{"compound": "clean Si(100)-p(2×2) with buckled dimers", "system": "surface Si atom (bonded to 3 Si, and to Si of the adsorbate; 0.3 Å below the adsorbate-free surface's top heavy atom) beside reacted SiBr4 (split into Br3Si (on Si) and Br (on Si)), adsorbed at a surface density of 0.85 × 10¹⁴ per cm²", "method": "PBEsol ΔSCF on r2SCAN+rVV10 geometries", "remark": "its lab check passed, but had no case like this; other products may be lower", "Si 2p3/2 binding energy (referenced to the vacuum level of the adsorbate-free surface, calibrated to one measured line) [eV]": 104.60, "Si 2p3/2 binding energy shift relative to the substrate peak [eV]": 0.26}
{"compound": "bare β-Si3N4(0001)", "system": "surface Si atom (bonded to 3 N, and to P of the adsorbate; 0.3 Å below the adsorbate-free surface's top heavy atom) beside intact adsorbed PH3, coverage 0.67 per nm²", "method": "PBEsol ΔSCF on r2SCAN+rVV10 geometries", "remark": "its lab check passed, but had no case like this; the surface is metastable, as it has a lower form; at best metastable, as a reacted form is lower", "Si 2p3/2 binding energy (referenced to the vacuum level of the adsorbate-free surface, calibrated to one measured line) [eV]": 106.69, "Si 2p3/2 binding energy shift relative to the substrate peak [eV]": -0.04}
{"compound": "amorphous SiO2 with 4.1 OH per nm²", "system": "Si atom (in C4H12NSi; bonded to N and 2 C, and to O of the surface) of the adsorbed product of the step O-H* + SiMe2(NMe2)2 → O-SiMe2(NMe2)* + HNMe2, coverage 0.69 per nm²", "method": "r2SCAN ΔSCF on r2SCAN+rVV10 geometries", "remark": "its lab check passed, but had no case like this; one small patch, and a learned potential made the glass; the surface is metastable, as it has a lower form; the product may have lower forms", "Si 2p3/2 binding energy (referenced to the vacuum level of the adsorbate-free surface, calibrated to one measured line) [eV]": 107.15, "Si 2p3/2 binding energy shift relative to the substrate peak [eV]": -1.71, "Si 2p3/2 BE shift from the substrate line (initial-state part only) [eV]": -1.53, "Si 2p3/2 XPS shift due to final-state effects, measured from the substrate's own peak [eV]": -0.18}
{"compound": "bare (10-10) face of AlN", "system": "Si atom (in C4H12NSi; bonded to 2 C and N, and to N of the surface) of reacted SiMe2(NMe2)2 (split into C4H12NSi (on Al and N) and C2H6N (on Al)), adsorbed at a surface density of 1.08 × 10¹⁴ per cm²", "method": "HSE06 ΔSCF on r2SCAN+rVV10 geometries", "remark": "its lab check passed, but had no case like this; other products may be lower", "Si 2p3/2 binding energy (referenced to the vacuum level of the adsorbate-free surface, calibrated to one measured line) [eV]": 106.19}
{"compound": "bare CoSi2(111), ending in a Si-Co-Si trilayer", "system": "surface Si atom (bonded to 3 Co and Si, and to O of the adsorbate; 0.1 Å above the adsorbate-free surface's top heavy atom) beside intact adsorbed Co(CO)3(NO), coverage 0.91 per nm²", "method": "RPBE ΔSCF on r2SCAN+rVV10 geometries", "remark": "its lab check passed, but had no case like this; at best metastable, as a reacted form is lower", "Fermi-referenced Si 2p3/2 XPS binding energy calibrated to a single measured peak [eV]": 99.53, "Si 2p3/2 binding energy shift relative to the substrate peak [eV]": 0.04}
{"compound": "clean cubic TaN(100) in a distorted geometry", "system": "Si atom (in SiH3; bonded to 3 H, and to 2 Ta of the surface; one of 2 alike) of reacted Si2H6 (split into 2 × SiH3 (on Ta)), adsorbed at a surface density of 0.65 × 10¹⁴ per cm²", "method": "r2SCAN ΔSCF on r2SCAN+rVV10 geometries", "remark": "its lab check passed, but had no case like this; the thin slab distorts; the surface is metastable, as it has a lower form; the slab is probably too thin, so it may be 0.4 eV off; other products may be lower", "Fermi-referenced Si 2p3/2 XPS binding energy calibrated to a single measured peak [eV]": 100.15}
{"compound": "clean C54 TiSi2(001) surface", "system": "Si atom (bonded to 3 C and Cl) of intact adsorbed SiMe3Cl, adsorbed at a surface density of 0.64 × 10¹⁴ per cm²", "method": "RPBE ΔSCF on r2SCAN+rVV10 geometries", "remark": "its lab check passed, but had no case like this; the thin slab distorts; the surface is metastable, as it has a lower form; at best metastable, as a reacted form is lower", "Fermi-referenced Si 2p3/2 XPS binding energy calibrated to a single measured peak [eV]": 102.00, "Si 2p3/2 binding energy shift relative to the substrate peak [eV]": 2.92}
{"compound": "clean NiSi(010) (Pnma setting, b the shortest axis)", "system": "surface Si atom (bonded to 4 Ni and Si, and to F of the adsorbate; 0.1 Å above the adsorbate-free surface's top heavy atom) beside reacted CF2 (split into CF (on Ni and Si) and F (on Si)), adsorbed at a surface density of 0.89 × 10¹⁴ per cm²", "method": "RPBE ΔSCF on r2SCAN+rVV10 geometries", "remark": "its lab check passed, but had no case like this; the thin slab distorts; the surface is metastable, as it has a lower form; other products may be lower", "Fermi-referenced Si 2p3/2 XPS binding energy calibrated to a single measured peak [eV]": 100.03, "Si 2p3/2 binding energy shift relative to the substrate peak [eV]": 0.36}
{"compound": "gaseous (diethylamino)trimethylsilane (SiMe3(NEt2))", "system": "Si atom (bonded to N and 3 C), molecule in vacuo", "method": "PBEsol ΔSCF on r2SCAN+rVV10 geometries", "Si 2p3/2 core ionization energy (vacuum-level reference, calibrated using one measured peak) [eV]": 105.76, "Si 2p3/2 CLS relative to Si coordinated to 4 H in an isolated SiH4 molecule [eV]": -1.34}
{"compound": "bare W(110)", "system": "Si atom (bonded to O and 3 C) of intact adsorbed SiMe3(OMe), coverage 0.88 per nm²", "method": "RPBE ΔSCF on r2SCAN+rVV10 geometries", "remark": "its lab check passed, but had no case like this; the hole is probably overscreened in this small cell", "Fermi-referenced Si 2p3/2 XPS binding energy calibrated to a single measured peak [eV]": 101.61}
{"compound": "O-covered Ir(111) (0.25 ML, fcc sites, 2×2)", "system": "Si atom (in SiH; bonded to H, and to O and 3 Ir of the surface; one of 2 alike) of reacted Si2H6 (split into HOSi (with O from the slab, on Ir), 4 × H (on Ir) and SiH (on Ir and O)), adsorbed at a surface density of 0.98 × 10¹⁴ per cm²", "method": "RPBE ΔSCF on r2SCAN+rVV10 geometries", "remark": "its lab check passed, but had no case like this; other products may be lower", "Fermi-referenced Si 2p3/2 XPS binding energy calibrated to a single measured peak [eV]": 100.59}
{"compound": "bare (110) face of GaAs", "system": "Si atom (in C3H9Si; bonded to 3 C, and to As of the surface) of the adsorbed product of the step SiMe3(NMe2) → SiMe3* + NMe2*, adsorbed at a surface density of 0.74 × 10¹⁴ per cm²", "method": "PBEsol ΔSCF on r2SCAN+rVV10 geometries", "remark": "its lab check passed, but had no case like this; the product may have lower forms", "Si 2p3/2 binding energy (referenced to the vacuum level of the adsorbate-free surface, calibrated to one measured line) [eV]": 105.14}